Simulation summary

Calculations on the removal of one surface atom as H2O(g) on initially bare wurtzite ZnO(10-10), after adsorbing 6.0 H per nm² (1.34 nm² cell) with rev-vdW-DF2//r2SCAN+rVV10 (remark: not checked against measurements; an upper bound) yield an energy of removal at the most favourable site found, using surface ligands where any are needed of 1.18 eV.

Calculations on the reaction in water from reactants H$_3$PO$_4$ and In(OH)$_2$(NH$_2$)(H$_2$O) to products NH$_3$ and P(O)(OH)$_2$(OIn(OH)$_2$(H$_2$O)) (un-ionized molecules at 1 M in pure water, without explicit solvation) with r2SCAN-D4/SMD//B3LYP-D4 (remark: checked against only a few measurements) yield a ΔG$_{rxn}$ at 25 °C of -11.1 kJ mol⁻¹.

Calculations on Si on Ta's site in TaSi2 [P6222] with r2SCAN + dilute-defect thermodynamics with r2SCAN vibrations (remark: not checked against measurements) yield a log10 c$_{eq}$ (per lattice site) at 400 °C, stoichiometric composition of -23.7, a base-10 logarithm of the equilibrium number of defects per lattice site at 400 °C in off-stoichiometric material with 0.2 at.% excess silicon of -5.3 and a base-10 logarithm of the equilibrium number of defects per lattice site at 400 °C in off-stoichiometric material with 0.2 at.% excess tantalum of -44.7.

With HSE06-D3(BJ)//r2SCAN+rVV10, we obtain for methoxo(methyl)bis(methylcyclopentadienyl)hafnium adsorbed on a full inhibitor layer of trimethoxy(propyl)silane (bound by Si(nPr)(OMe)3 + H* → SiC5H13O2* + CH4O; 2.8 per nm²), less one molecule per cell, on non-crystalline SiO$_2$ with 4.1 surface OH groups per square nanometer (A = 1.45 nm² per cell) (remark: not checked against measurements; one patch of a glass that a learned potential made; the slab has a lower form) an energy of molecular adsorption, with negative values meaning bound of -0.90 eV.

Calculations on the gas-phase dissociation HfCl3(Me-amd) → HfCl3 + Me-amd (Me-amd: N,N'-dimethylacetamidinato) with r2SCAN-D4//ωB97X-D3(BJ) (remark: not checked against measurements) yield a D_0 of 4.94 eV.

With B2GP-PLYP-D3(BJ)//ωB97X-D3(BJ), we obtain for gaseous MnH(CO)2 (name: dicarbonylhydridomanganese) (remark: not checked against measurements; spin-contaminated) an E(neutral) − E(anion) at the anion's equilibrium geometry of 1.71 eV.

Calculations on an O vacancy with 2 N in place of 2 O beside it near the interface of amorphous HfO2 on amorphous In3GaZn2O8 (0.5 Å into the amorphous In3GaZn2O8 from interface 1) with HISS (remark: one site in one model; a metastable level in HSE06; the glass itself may hold the carrier; the same calculation in HSE06 missed its lab check) yield a 0/-1 CTL referenced to the VBM of amorphous In$_3$GaZn$_2$O$_8$ of 3.06 eV and a -1/-2 CTL referenced to the VBM of amorphous In$_3$GaZn$_2$O$_8$ of 2.69 eV.

With B2GP-PLYP-D3(BJ)//ωB97X-D3(BJ), we obtain for the gas-phase dissociative ionization e⁻ + IrCp(NH3) → Ir(NH3) + Cp⁺ + 2 e⁻ (remark: not checked against measurements; spin-contaminated) a thermodynamic threshold energy at 0 K of 11.92 eV.

Calculations on an antipolar o-ZrO$_2$ (010) film (Pbca, freestanding, 6 cation layers thick) (indexing cell 10.1 × 5.3 × 5.1 Å, biaxial strain: -3%, adsorbates: none) with one-shot HSE06 on r2SCAN+rVV10 orbitals and geometries (remark: not checked against measurements; the k-mesh can miss a band edge) yield an EA (bulk band edge, mean of both faces) of 3.33 eV.

With DD-PBE0 on HSE06 geometries, we obtain for the vacancy–vacancy complex (VO–VSn) in cassiterite (tin dioxide) (charge -1, spin 1/2, about C1 symmetry, nucleus: Sn with 6 O at 2.02 to 2.08 Å, 2.07 Å from the atom with the most spin) a Voronoi spin population of the atom of -0.006 electrons.

Calculations on pseudomorphic Mg on bare ZrN(100) with r2SCAN+rVV10 yield a lattice mismatch strain of the film against fcc (100) at the same volume per atom (positive if the film is stretched) of 2.2 %.

With r2SCAN+rVV10, we obtain for ZnMe2 adsorbed on bare NiSi(010), in the setting Pnma, whose b is the shortest axis (associative (non-dissociative) adsorption at 0.89 nm⁻²) (remark: the thin slab distorts; the surface is metastable, as it has a lower form; at best metastable, as a reacted form is lower in r2SCAN+rVV10) a shortest bond length between an Zn atom of the adsorbate and an Si atom of the surface of 2.44 Å, a shortest bond length between an Zn atom of the adsorbate and an Ni atom of the surface of 2.51 Å, a shortest bond length between an C atom of the adsorbate and an Ni atom of the surface of 2.23 Å and a largest change in Zn–C bond distance upon adsorption of 0.163 Å.

Calculations on the surface reaction Si$_3$H$_8$* + Cl* → SiH$_3$SiH$_2$SiH$_2$* + HCl* on the Si-terminated (112) surface of tetragonal MoSi$_2$ with optB88-vdW//rev-vdW-DF2 (remark: not checked against measurements) yield a reaction energy relative to isolated adsorbed species, without coadsorbate interactions of 0.65 eV.

With DD-PBE0 on HSE06 geometries, we obtain for the H–O complex (H$_\text{i}$–O$_\text{i}$) in corundum (aluminum oxide) (charge 0, spin 1/2, about C1 symmetry, nucleus: O with 1 H at 1.00 Å and 2 Al at 1.82 to 1.95 Å, part of the defect, 1.86 Å from the atom with the most spin) (remark: this charge is never the stable one) an isotropic hyperfine parameter a for ¹⁷O of -98.3 MHz, a uniaxial hyperfine constant b of the oxygen-17 nucleus (A∥ = a + 2b) of -65.3 MHz, a ¹⁷O quadrupole coupling constant of -3.25 MHz and a Voronoi spin population of the atom of 0.334 electrons.

Calculations on Ru substituting for Ni at the Σ3 (112)[1-10] symmetric tilt grain boundary in CsCl-type NiAl (4.98 solute atoms per nm²) with LAK + Landauer transport (remark: the same calculation in r2SCAN missed its lab check on pure metals' clean boundaries; may not be converged) yield an additional specific resistance due to the solute of 0.384 fΩ m², a specific resistance of 0.690 fΩ m², an average probability of electron reflection of 41.9 % and a G/A (Landauer) of 0.6074 ×10¹⁵ S/m².

Calculations on the reaction C2H4* → 2 CH2* on N-terminated ε-TaN(10-11) with RPBE//rev-vdW-DF2 (remark: not checked against measurements) yield a reaction energy relative to isolated adsorbed species, without coadsorbate interactions of -0.20 eV.

Calculations on the fragmentation of an isolated GeH$_3$(OH) molecule into GeH$_3$⁻ and OH upon electron attachment with B2GP-PLYP-D3(BJ)//ωB97X-D3(BJ) (remark: not checked against measurements) yield a thermodynamic threshold energy at 0 K of 2.72 eV.

With binary-encounter-Bethe (BEB) theory on Hartree-Fock orbitals with an ωB97M-V threshold, we obtain for gaseous GeMe3(tBu) (name: (tert-butyl)trimethylgermane) (remark: not checked against measurements) a maximum of the total ionization cross section σ$_{ion}$(E) for electron collisions of 22.9 Å² and an electron impact energy at maximum σ$_{ion}$ of 72 eV.

Calculations on an Al atom (bonded to 4 O at 1.73 to 1.81 Å; 3.1 Å from the defect's centre; 0.9 Å into the amorphous InGaZn4O7 from the interface) at an O vacancy with added 2 H (charge +4; 1.6 Å into the amorphous Al2O3 from the interface) in a stack of Al$_2$O$_3$ on InGaZn$_4$O$_7$ (both amorphous) with HSE06 (remark: one small model of the interface; includes a wider rearrangement of the stack; atoms move off their sites; the passivant doesn't stay bonded at the defect) yield an IAO partial charge on Al in the ground state of 1.27 e.

Calculations on the aqueous cleavage of the Si-O bond of Si(OH)2-O in the ring Si(OH)2O(Si(OH)2O)3 (a cluster model of SiO2) by F⁻ (3 added explicit waters, c(etchant) = 1 mol/L, along the associative path) with ωB97M-V/SMD//B3LYP-D4 (remark: this method missed its lab check) yield a ΔG‡(25 °C, largest rise from reactants or any earlier minimum) of 47.9 kJ mol⁻¹, a per-bond log10 TST rate (rate in s⁻¹) for 1 M etchant at T = 25 °C of 4.4 and a log_10 of the per-bond second-order Eyring rate constant (M⁻¹ s⁻¹) at 25 °C in the dilute limit of 7.1.

With HSE06 ΔSCF on r2SCAN+rVV10 geometries, we obtain for a surface Ti atom (bonded to 4 O and 2 Cl; 2.6 Å below the surface's top heavy atom) of chlorinated rutile TiO2(110), with 2.6 terminal Cl and 2.6 bridging Cl per nm² (remark: its lab check passed, but had no case like this; the substrate's Ti line converged slowly; less sure, as electrons probably drifted into a level that the hole pulls down; less sure for a transition metal in a compound) a ΔE$_B$(Ti 2p3/2) relative to the substrate line of -0.22 eV.

With LAK, we obtain for orthorhombic Zr-Rh-In compound Zr$_5$Rh$_2$In$_4$ [Pbam] (r2SCAN-relaxed structure, c < a < b) an areal ballistic conductance for transport normal to the (111) plane of 0.330 ×10¹⁵ S/m².

Calculations on the gas-phase dissociation Rh(PMe3) → Rh + PMe3 with r2SCAN-D4//ωB97X-D3(BJ) (remark: not checked against measurements; a ground state's spin is unsure; an atom's spin-orbit lowering may be too small) yield a D_0 of 2.28 eV.

Calculations on antifluorite diiridium phosphide (Fuchs–Sondheimer p = 0, no grain-boundary scattering, averaged over orientations) with r2SCAN + a Boltzmann size-effect model (remark: not checked against measurements; its bulk resistivity comes from a calculation that missed its lab check; the lattice has imaginary phonons at 295 K in one or more functionals) yield a ρ(295 K) of a square wire, w = h = 5 nm of 21.9 μΩ·cm, a ρ(295 K) of a square wire, w = h = 10 nm of 12.9 μΩ·cm, a ρ(295 K) of a square wire, w = h = 20 nm of 8.26 μΩ·cm and a ρ(295 K) of a square wire, w = h = 50 nm of 5.46 μΩ·cm.

Calculations on the wet-etch step in which aqueous HF$_2$⁻ breaks the Hf-O bond of the HfO$_2$ cluster model Hf(OH)$_3$-OHf(OH)$_3$ (no further explicit waters, etchant at 1 mol/L, a path on which the metal first binds the new group) with ωB97M-V/SMD//B3LYP-D4 (remark: this method missed its lab check; a structure keeps a stray imaginary mode; includes the metal's uptake of water; the metal may hold too few waters; with so few waters the separated reactants lie too high, so the etchant seems too reactive; forms with a further bridge, which can be much lower, were left out) yield an electronic energy of the third intermediate relative to the separated reactants (with the bond whole and a new group other than water on the metal) of -186.3 kJ/mol.

Calculations on an O atom (bonded to 1 In, 1 Ga and 1 Zn; 3.94 Å from the defect) at interstitial H (charge -1; as H on metal; nearest metals Ga at 1.6 Å, In at 2.5 Å, In at 2.5 Å, Zn at 2.6 Å and Ga at 2.6 Å) in amorphous InGaZnO4 of low density (5.53 g/cm³) with HSE06 on r2SCAN geometries (remark: such values missed their lab check; a learned potential made the glass; usually not the lowest form at this charge) yield a C_Q (e²qQ/h) of ¹⁷O of 5.97 MHz.

Calculations on the reaction AsH3 → AsH2* + H* (with the H going to the surface's N or O, opening one of the surface's Si-N bonds) on amorphous Si2N2O with 1.7 NH2, 3.4 OH and 3.4 NH per nm² (1.18 nm² cell) with optB88-vdW//r2SCAN+rVV10 (remark: not checked against measurements; its edge-sharing tetrahedra may be unusually reactive; one patch of a glass that a learned potential made; the slab has a lower form) yield a reaction energy with the products still adsorbed and the surface annealed, referenced to the separated reactants of -0.20 eV.

With r2SCAN+rVV10, we obtain for the reaction Mo(CO)6 → Mo(CO)5* + CO* at a full inhibitor layer of (dimethylamino)trimethylsilane (bound by SiMe3(NMe2) → SiC5H14N* + ½ H2; 2.0 per nm²) on clean tungsten (110) surface (A = 1.48 nm² per cell) (remark: not checked against measurements; the inhibitors move aside, over an unknown barrier) an E(adsorbed products) − E(separated reactants) of -4.56 eV.

With r2SCAN-D4//ωB97X-D3(BJ), we obtain for the reaction Mn(CO)3(g) + e⁻ → Mn(CO)2⁻(g) + CO(g) (remark: not checked against measurements; a ground state's spin is unsure) a thermodynamic threshold energy at 0 K of 0.44 eV.

With HSE06 on r2SCAN+rVV10 geometries, we obtain for the 180° domain boundary on (11$\bar{2}$0) in wurtzite ZnS (armchair inversion domain wall, biaxial strain of -2% normal to the polar axis) (remark: not checked against measurements) a domain-wall energy of 188.9 mJ/m² and a DW migration barrier (whole wall, one step) of 147.0 mJ/m².

With PBE0-D3(BJ), we obtain for the gas-phase reaction BHF2 → BF + HF a transition-state imaginary frequency, given as a positive number of 1306 cm-1, a breaking B-F bond distance at the TS of 1.854 Å, a breaking B-H bond distance at the TS of 1.356 Å and a transition-state F–H distance for the bond being formed of 1.162 Å.

Calculations on the elementary step AlClI* → AlI* + Cl* at the Al/Co-terminated (110) surface of CoAl with harmonic transition-state theory on optB88-vdW//rev-vdW-DF2 (remark: the same calculation in rev-vdW-DF2 missed its lab check on barriers; the barrier may be far too high, as the path may not begin at the reactant's lowest pose) yield a log10 of the reverse reaction rate per site in s⁻¹ at unit coverages and 300 °C of 8.7.